First-principles data

Compound  Space group  System  Theory  Theoretical widest gap near the Fermi level [eV]  Theoretical gap between filled and empty levels [eV]  Net spin moment of the cell [μB]  Largest spin moment on one atom [μB]
Na2MgH4S2O8  P-1  As-on-O substitution (site 4 of 4), 1/16 substitution  HSE06+D3(BJ)  2.204  1.786  1  0.362